Task: estimate the r²SCAN result for Cr6Al2GaC3 (C2/m).
Answer: density of states N(E) averaged over approximately EF ± 0.4 eV 0.647 states/eV per atom, degree of spin polarisation around EF -13.82 % and largest single-site spin moment (m_max) 1.746 μ_B

Q: What does PBEsol give for HgBiAs (P3m1)?
A: The density of states N(E) averaged over approximately EF ± 0.4 eV is 0.325 states/eV per atom.

Q: What does PBEsol+U give for MgTa2O5 (Cmcm)?
A: The density of states N(E) averaged over approximately EF ± 0.4 eV is 0.143 states/eV per atom.

Q: What does PBEsol give for MgInGa4O8 (F-43m)?
A: The density of states N(E) averaged over approximately EF ± 0.4 eV is 0.091 states/eV per atom, the shear modulus (VRH average) is 58.98 GPa, the Young's modulus E in the Hill approximation is 158.4 GPa, the elastic modulus C11 is 219.5 GPa, the elastic modulus C12 is 141.7 GPa and the elastic modulus C44 is 77.95 GPa.

Q: What does LDA give for FeB-type hafnium monosilicide?
A: The density of states N(E) averaged over approximately EF ± 0.4 eV is 0.286 states/eV per atom.

Task: estimate the AM05 result for palladium (Pd) (Cmcm).
Answer: density of states N(E) averaged over approximately EF ± 0.4 eV 1.812 states/eV per atom

Q: What does r²SCAN give for MgZn2Ge3As6 (C2) (fixed Zn2CdGe3As6 cell)?
A: The density of states N(E) averaged over approximately EF ± 0.4 eV is 0.090 states/eV per atom.

Q: What does rVV10 give for ordered Ta0.25Nb0.75S2 (C2/m)?
A: The density of states N(E) averaged over approximately EF ± 0.4 eV is 0.542 states/eV per atom, the shear modulus (VRH average) is 30.04 GPa, the Young's modulus E in the Hill approximation is 74.40 GPa and the VRH Poisson's ratio is 0.238.

Q: What does HSE06 give for Zr4AgGa (I422)?
A: The density of states N(E) averaged over approximately EF ± 0.4 eV is 0.752 states/eV per atom.

Task: estimate the WC result for ZrSc7As4 (I-42m).
Answer: density of states N(E) averaged over approximately EF ± 0.4 eV 0.783 states/eV per atom

Task: estimate the r2SCAN+rVV10 result for Sn7Ge4Si (P3m1).
Answer: density of states N(E) averaged over approximately EF ± 0.4 eV 0.097 states/eV per atom

Task: estimate the HSE06 result for TaTiN2 (P-62m).
Answer: density of states N(E) averaged over approximately EF ± 0.4 eV 0.486 states/eV per atom

Task: estimate the rev-vdW-DF2 result for TiTa2AlC2 (P63/mmc) (fixed TiMo2AlC2 cell).
Answer: density of states N(E) averaged over approximately EF ± 0.4 eV 0.256 states/eV per atom

Task: estimate the LDA result for ordered Hf0.75Ti0.25Zn (Im-3m).
Answer: density of states N(E) averaged over approximately EF ± 0.4 eV 0.566 states/eV per atom

Q: What does EV93 give for ScTi2Fe3 (P4/mmm)?
A: The density of states N(E) averaged over approximately EF ± 0.4 eV is 0.883 states/eV per atom.

Task: estimate the PBEsol result for InPb (Fddd).
Answer: density of states N(E) averaged over approximately EF ± 0.4 eV 0.488 states/eV per atom